Computed values

- half-Heusler CoNbSb (F-43m), on the lattice of CoZnSb: PBEsol+SOC net moment 0.00 μB per atom
- MnRuAs4 (P2/m, no. 10): vdW-DF-cx net moment 0.17 μB per atom
- Co3Cu (P4/mmm, no. 123): DFT-LDA net moment 1.15 μB per atom
- Rb2VF4 (I4/mmm, no. 139), (001) biaxial strain, ε = -0.5%: EV93 net moment 0.00 μB per atom
- ReFeB2 (Amm2, no. 38): SCAN net moment 0.54 μB per atom
- CrRu2Pb (R-3m): WC net moment 0.00 μB per atom
- Mg3NiO4 (Pm-3m, no. 221), +3% strain along [110], no Poisson relaxation: DFT-LDA net moment 0.00 μB per atom
- W2CoIr3 (R-3m): AM05 (remark: not the ground state) net moment 0.21 μB per atom